Computed values

Mn2Fe3 (space group C2/m) / LDA / average DOS within approximately ±0.2 eV of the Fermi level 1.128 states/eV per atom / spin polarization P close to the Fermi level 49.41 % / maximum atom-resolved spin moment 2.267 Bohr magnetons
SnSi2Ge3 (space group P63mc), neutral vacant Ge site (next to 4 Si), 36-atom simulation cell / HSE06 (remark: doubtful: the moment doesn't fit the electron count, so bands are partly filled on this k-mesh) / computed energy gap between occupied and unoccupied states 0.000 eV / total magnetization of the cell 1 Bohr magnetons / maximum atom-resolved spin moment 0.130 Bohr magnetons
FeSi2 (space group P4/mmm), vanadium on the Si site, 1 in every 16 substituted / PET-OMat-S (machine-learned potential) / ΔE_sub 0.78 eV
BaNiO2 (space group P3121) / r²SCAN+rVV10 / hole effective mass (harmonic mean over directions) 1.864 m0 / maximum atom-resolved spin moment 1.548 Bohr magnetons
CuIn4AlSe8 (space group P-42m) / r2SCAN / cell parameter a 5.837 angstrom / c 11.31 angstrom
Mo4Ni3 (space group Cmmm), Mn on the Mo site (15-fold site), 1 in every 16 substituted / HSE06 / spin polarization P close to the Fermi level 10.48 % / total magnetization of the cell 13.3 Bohr magnetons / maximum atom-resolved spin moment 4.154 Bohr magnetons
Sr4CaCdP2Bi2 (space group P4/mmm) / r2SCAN / atomic volume 34.6 Å³/atom
Hg4Zn2Se3S3 (space group Cm) / r2SCAN / cell parameter a 7.165 angstrom / b 4.145 angstrom / c 20.63 angstrom / crystal density 6.863 g/cm^3 / mean NN distance 2.512 angstrom / average bond length from S to its 4 closest atoms 2.535 angstrom
Fe5Zn (space group Cmmm) / MACE-MPA-0 (machine-learned potential) / compression modulus 172 GPa
cotunnite HfO2 (space group Pnma), Cu on the Hf site, doped with 12.5% copper / CAM-B3LYP (remark: doubtful) / computed largest energy gap near the Fermi level 4.366 eV; vs expt.: undoped HfO2 (monoclinic, P21/c): band gap 5.8 eV
ScVPd14 (space group P4/mmm), neutral vacant Pd site (site 4 of 5), 32-atom simulation cell / r2SCAN / average DOS within approximately ±0.4 eV of the Fermi level 1.042 states/eV per atom / spin polarization P close to the Fermi level 17.29 % / total magnetization of the cell 2.599 Bohr magnetons / maximum atom-resolved spin moment 1.698 Bohr magnetons
In3AlAs2Sb2 (space group Cm), Sn on the Sb site (site 3 of 4), 1 in every 8 substituted / r2SCAN / cell parameter a 29.05 angstrom / b 4.364 angstrom / c 7.665 angstrom / average distance from the dopant site to its 4 nearest neighbors 2.745 angstrom / volumetric strain based on volume per atom -0.023 %